Simulation summary

[r²SCAN+rVV10] CdTe₂ (space group P4̄2₁m): density = 6.13 g/cm3, energy relative to the most stable decomposition products = 64 meV atom⁻¹, atomization energy per atom = 2.39 eV atom⁻¹
[DFT (PBEsol)] hafnium oxide (HfO₂) (space group P4₂/nmc): density = 10.64 g/cm3 [lab value: HfO2 (tetragonal, P42/nmc): density 10.01 g/cm³ (high-temperature phase)]
[DFT (r2SCAN)] RbPd₂HgTl (space group I4̄m2): density = 9.08 g/cm3, energy relative to the most stable decomposition products = 123 meV atom⁻¹, atomization energy per atom = 2.43 eV atom⁻¹, D(EF) = 0.33 per eV per atom
[DFT (r2SCAN)] PmRh₆BBi (space group F4̄3m): density = 11.80 g/cm3, energy relative to the most stable decomposition products = 65 meV atom⁻¹, D(EF) = 0.83 per eV per atom
[DFT (PBE)] BaZn₂Ge₂ (space group I4/mmm): density = 6.18 g/cm3, energy relative to the most stable decomposition products = -40 meV atom⁻¹, atomization energy per atom = 2.71 eV atom⁻¹, D(EF) = 0.19 per eV per atom
[DFT (PBE)] BaCdO₂ (space group I4̄2d): density = 6.05 g/cm3, energy relative to the most stable decomposition products = 71 meV atom⁻¹, atomization energy per atom = 3.97 eV atom⁻¹
[r²SCAN+U+rVV10] FeWCl₆ (space group Cm): density = 3.82 g/cm3
[DFT (r2SCAN)] ThRhC (space group P4₂/mmc): density = 10.60 g/cm3, energy relative to the most stable decomposition products = 123 meV atom⁻¹, atomization energy per atom = 6.87 eV atom⁻¹, D(EF) = 0.37 per eV per atom
[DFT (r2SCAN)] Cu₂PO₄ (space group I4̄2m): density = 4.49 g/cm3, energy relative to the most stable decomposition products = 31 meV atom⁻¹, atomization energy per atom = 4.74 eV atom⁻¹, D(EF) = 0.35 per eV per atom
[DFT (r2SCAN)] SrBeSiO4 (space group P63): density = 3.74 g/cm3, energy relative to the most stable decomposition products = -3 meV atom⁻¹, atomization energy per atom = 6.28 eV atom⁻¹
[r²SCAN+rVV10] Tl₄BaSnTe₄ (space group R3̄m): density = 7.36 g/cm3, energy relative to the most stable decomposition products = 28 meV atom⁻¹, atomization energy per atom = 3.17 eV atom⁻¹
[DFT (r2SCAN)] Ba₇Al₁₀ (space group R3̄m): density = 3.91 g/cm3, atomization energy per atom = 3.25 eV atom⁻¹